Calculated properties

When rhombohedral KNa2Au3SbP [R3m] is calculated with SOGGA, the ΔEf is -0.35 eV per atom.

We ran LDA on Re2GaC [P63/mmc] and found that its ΔEf is 0.30 eV per atom.

We ran BLYP+SOC on tetragonal Ti-Mo-Al compound Ti3MoAl2 [P4/mmm] (remark: doubtful: it includes the strain energy of another functional's geometry) and found that its ΔEf is -0.33 eV per atom.

We ran LDA on orthorhombic In2Al2As3Sb [Pmm2] (remark: doubtful: it includes the strain energy of another functional's geometry) and found that its ΔEf is -0.25 eV per atom.

When monoclinic MgCdZnSeS2 [C2] is calculated with optB88-vdW (remark: doubtful: it includes the strain energy of another functional's geometry), the ΔEf is -1.03 eV per atom.

We ran LDA on In2Al2PN3 [P3m1] (remark: doubtful: it includes the strain energy of another functional's geometry) and found that its ΔEf is -0.63 eV per atom.

When tetragonal Ti-Ga-Hg compound Ti4Ga3Hg [I4/mmm] is calculated with MACE-MPA-0 (machine-learned potential), the ΔEf is -0.34 eV per atom.

We ran PET-OMAD-S (machine-learned potential) on SrCd2Al3 [P6/mmm] and found that its ΔEf is -0.15 eV per atom.

When tetragonal TiMoSi (titanium molybdenum silicide) [P4/nmm] is calculated with r²SCAN, the ΔEf is -0.52 eV per atom.

When rhombohedral Ca2ScTaO6 (calcium scandium tantalum oxide) [R-3] is calculated with GGA-PBEsol, the ΔEf is -3.27 eV per atom.

We ran r²SCAN on Hf2TiSiC4 [P3m1] and found that its ΔEf is -0.32 eV per atom.

When orthorhombic W2MoSi (tungsten molybdenum silicide) [Ama2] is calculated with optB88-vdW, the ΔEf is -0.07 eV per atom.

When CuGaTeS [Cc] is calculated with r2SCAN+rVV10+SOC, the ΔEf is -0.50 eV per atom.

When orthorhombic ZrTiSi (zirconium titanium silicide) [Fmmm] is calculated with PET-OMat-S (machine-learned potential), the ΔEf is -0.69 eV per atom.

When cubic V-Rh-Pd compound V6RhPd [Pm-3] is calculated with BEEF-vdW, the ΔEf is -0.19 eV per atom.

When monoclinic BeZnSi2Sb2P2 [C2] is calculated with HSE06, the ΔEf is -0.13 eV per atom.

When tetragonal Sr-La-Ga compound SrLa2Ga3 [P4/mmm] is calculated with HSE06, the ΔEf is -0.52 eV per atom.

When tetragonal Sb2O2Se [I4/mmm] is calculated with MS0, the ΔEf is -0.87 eV per atom.

When rhombohedral Be2Zn3S2Se3 [R3m] is calculated with r2SCAN+rVV10, the ΔEf is -0.92 eV per atom.

When spinel CdGa2O4 is calculated with r2SCAN+rVV10, the ΔEf is -1.92 eV per atom. Experimentally, it has a formation enthalpy of -324.1 kcal/mol (298 K).

When trigonal InAl5As3P3 [P3m1] is calculated with HSE06, the ΔEf is -0.60 eV per atom.

When rhombohedral BaMgF2 (barium magnesium fluoride) [R-3m] is calculated with GGA-PBEsol, the ΔEf is -2.65 eV per atom.

We ran rSCAN on tetragonal Ta-Ga compound Ta2Ga [I4/mmm] (remark: doubtful: it includes the strain energy of another functional's geometry) and found that its ΔEf is -0.16 eV per atom.

We ran LDA on TiMnIrNi [Pmmm] (remark: not the ground state; doubtful: it includes the strain energy of another functional's geometry) and found that its ΔEf is -0.37 eV per atom.